First-principles data

Ni$_{4}$ScMg in #216, neutral nickel vacancy, 24 atoms per supercell
functional: MS1
near-Fermi-level density of states (DOS, window half-width ≈ 0.4 eV): 0.807 states/eV per atom

tetragonal AlPt$_{3}$ in #127
functional: r²SCAN
near-Fermi-level density of states (DOS, window half-width ≈ 0.4 eV): 0.507 states/eV per atom

Tl$_{2}$GaHf in #69
functional: PBEsol
near-Fermi-level density of states (DOS, window half-width ≈ 0.4 eV): 0.370 states/eV per atom

WIr in Cmmm
functional: PBEsol
near-Fermi-level density of states (DOS, window half-width ≈ 0.4 eV): 0.720 states/eV per atom